Computed values

Task: estimate the binary-encounter-Bethe (BEB) theory on Hartree-Fock orbitals with an ωB97M-V threshold result for gaseous Cr(C2H4)(CO)4 (name: tetracarbonyl(ethylene)chromium) (remark: not checked against measurements).
Answer: maximum total EI cross section 18.6 Å² and electron energy at which the ionization cross section peaks 93 eV